According to r2SCAN+rVV10, Ac4TeS5 [Cc] has a B_0 of 58 GPa.
At the r²SCAN level, Bf-titanium monoboride shows a B_0 of 216 GPa.
At the r²SCAN level, Re₂Nb₃TiB₄ [No. 63] shows a B_0 of 292 GPa.
According to r2SCAN+rVV10, HfK₂GeO₅ [No. 63] has a B_0 of 117 GPa.